First-principles data

DFT-r2SCAN gives an O atom (bonded to 1 Ga and 2 Zn at 1.85 to 1.94 Å) in a-Ga-Zn-O (cation ratio Ga:Zn = 1:2) (defect-free, quenched sample 7) (remark: such values missed their lab check; a learned potential made the glass) a nuclear quadrupole coupling constant C_Q of ¹⁷O of 5.27 MHz and an electric field gradient asymmetry parameter of 0.42.
r²SCAN+rVV10 with HSE06 band edges gives an interstitial Mg atom (Mg<sub>i</sub>) in Ge<sub>4</sub>Se<sub>3</sub>S (P-1, no. 2) (an ordered alloy) (remark: a further charge may be stable; a lower state may be missing; the guest may have taken a host atom's site) a minimum stable charge state of 0.00 e.
r²SCAN on HSE06 geometries gives an interstitial Rh atom (Rh<sub>i</sub>) in diamond cubic Si (Fd-3m, no. 227) (charge +1, spin 1, about Td symmetry, nucleus: Si with 4 Si at 2.35 Å, 5.93 Å from the atom with the most spin, mean of 12 alike) (remark: the isotropic part lacks core polarization) an A<sub>iso</sub>(²⁹Si) of -1.37 MHz and a silicon-29 dipolar hyperfine coupling constant (A∥ − A<sub>iso</sub>)/2 of -0.47 MHz.
DD-r²SCAN + one-dimensional multiphonon theory with HSE06 coupling predicts that the C-vacancy pair (CAl–VO) in alpha-Al<sub>2</sub>O<sub>3</sub> (R-3c, no. 167) (net spin 0 μB at charge +3 and 1 μB at charge +2, in a metastable form at charge +2) (remark: it has rearranged away from the named sites; one charge is never the lowest (negative U); an unsure charge correction; from an extrapolated curve; other routes probably dominate; such values missed their lab check badly, and real capture can be far faster) has a direct NMP electron capture cross section, 300 K, charge state +3 of 9.3e-24 cm².
binary-encounter-Bethe (BEB) theory on Hartree-Fock orbitals with an ωB97M-V threshold predicts that gaseous YCl2(OtBu) (name: (tert-butoxo)dichloroyttrium) (remark: not checked against measurements) has a total cross section for ionization by electron impact at 12 eV of 0.215 Å², a total cross section for ionization by electron impact at 15 eV of 2.43 Å², a total cross section for ionization by electron impact at 20 eV of 7.41 Å², a total cross section for ionization by electron impact at 30 eV of 14.3 Å², a total cross section for ionization by electron impact at 50 eV of 20.3 Å² and a total cross section for ionization by electron impact at 70 eV of 21.6 Å².
DFT-HSE06 predicts that the Ca-Ge pair (CaY–GeY) in cubic Y<sub>2</sub>O<sub>3</sub> (charge +2, spin 1, on the Y site with 6 O at a mean 2.28 Å and the Y site with 6 O at a mean 2.28 Å, about C1 symmetry) has a total spin population on the Ca atoms of 0.00 electrons, a total spin population on the Ge atoms of -0.01 electrons, a total spin population on the O atoms of 2.06 electrons and a total spin population on the Y atoms of -0.05 electrons.
HSE06 on r²SCAN geometries predicts that an O atom (bonded to 1 Ga and 2 Zn at 1.84 to 2.03 Å) in In-Ga-Zn oxide (amorphous, 5:1:6 metal atomic ratio) (defect-free, quenched sample 7) (remark: such values missed their lab check; a learned potential made the glass) has a nuclear quadrupole coupling constant C_Q of ¹⁷O of 2.55 MHz.
optB88-vdW on rev-vdW-DF2 geometries gives an ordered monolayer of the phosphonic acid C11H25O4P (R-PO(OH)2 → RPO3H* + ½ H2, R = 11-hydroxyundecyl) on bare Ir(111) (3.93 molecules per nm², 1 per cell) (remark: not checked against measurements; noisy by about 0.05 eV) a work function Φ of the uncoated substrate of 5.77 eV.
rev-vdW-DF2//r²SCAN+rVV10 predicts that MoCl<sub>5</sub>* on rutile SnO<sub>2</sub>(110) fluorinated with 4.7 on-top and 4.7 bridging F per nm² (coverage 0.78 per nm², intact) (remark: not checked against measurements; the gap nearly closes, so it's sensitive to the cell and method; depends on the slab's thickness) has an adsorption energy, negative when adsorption is favourable of -1.11 eV.
HSE06-D3(BJ)//r²SCAN+rVV10 gives the reaction O-Sc(C5H5)2* + H2O → O-Sc(C5H5)(OH)* + CpH (co-reactant's ligand exchange; following O-H* + ScCp3 → O-Sc(C5H5)2* + CpH; the grafted Sc is bonded to one O and one OH of the surface) on α-cristobalite SiO<sub>2</sub>(101) surface with 4.9 single silanol groups/nm² (1.63 nm² cell) a lowest unoccupied energy level of the product slab with respect to vacuum, without any gaseous by-product of -1.85 eV.
DD-PBE0 on HSE06 geometries gives the S-Ti pair (SC–TiSi) in 4H-SiC (P6<sub>3</sub>mc, no. 186) (4H polytype, charge +1, spin 1/2, on the quasi-cubic site of C and the quasi-cubic site of Si, about Cs symmetry, nucleus: Ti with 4 C at 1.97 to 2.40 Å, 1 S at 2.39 Å and 1 Si at 2.64 Å, part of the defect and with the most spin) (remark: not fully relaxed) an atomic spin population (Voronoi partitioning) of 0.697 electrons.
DFT-HSE06 gives interstitial H near the interface of Si3N4 on the polar faces of GaN (2.3 Å into the GaN from interface 1, the Ga face, (0001), of GaN against Si3N4, bonded to 1 N at charge +1, bonded to 2 Ga at charge -1) (remark: one site in one model; this method missed its lab check) a 1H isotropic hyperfine interaction at the main spin-bearing atom, charge state 0 of 1162.3 MHz.
r²SCAN+rVV10 gives the reaction SiMe3Cl → SiMe3* + Cl* (dissociative adsorption) on clean monoclinic HfO<sub>2</sub>(-111) (1.31 nm² cell) (remark: this method missed its lab check on barriers; a lower path may exist; the product has a lower form) a reverse activation energy of 1.81 eV.
DFT-HSE06 gives an Ag-on-Zr substitution (AgZr) in monoclinic ZrO<sub>2</sub> (P2<sub>1</sub>/c, no. 14) (charge -2, spin 1/2, about C1 symmetry, nucleus: Zr with 7 O at 1.97 to 2.28 Å, 3.84 Å from the atom with the most spin) (remark: hardly checked against measurements for such a metal; the isotropic part is numerically unsure by about 3 MHz; the isotropic part lacks core polarization) a ⁹¹Zr Fermi contact term A<sub>iso</sub> of -4.96 MHz.
G0W0@ωB97X-D3(BJ)//ωB97X-D3(BJ) predicts that gaseous InCl2(hmds) (name: (bis(trimethylsilyl)amido)dichloroindium) (remark: not checked against measurements) has an E<sub>B</sub> of occupied level 2 (numbered from the HOMO, degenerate levels grouped) of 10.4 eV, an E<sub>B</sub> of occupied level 3 (numbered from the HOMO, degenerate levels grouped) of 11.1 eV, an E<sub>B</sub> of occupied level 4 (numbered from the HOMO, degenerate levels grouped) of 11.4 eV, an E<sub>B</sub> of occupied level 5 (numbered from the HOMO, degenerate levels grouped) of 11.7 eV, an E<sub>B</sub> of occupied level 6 (numbered from the HOMO, degenerate levels grouped) of 11.7 eV and an E<sub>B</sub> of occupied level 7 (numbered from the HOMO, degenerate levels grouped) of 12.2 eV.
HSE06 on r²SCAN+rVV10 geometries predicts that rock salt Al0.67Sc0.33N with Zn on 8.33% of the cation sites and O on 8.33% of the anion sites (stress-free, one quasi-random Al28Sc16Zn4N44O4 cell) (remark: the same calculation in r2SCAN+rVV10 missed its lab check) has an energy above the wurtzite phase of 135.9 meV per formula unit.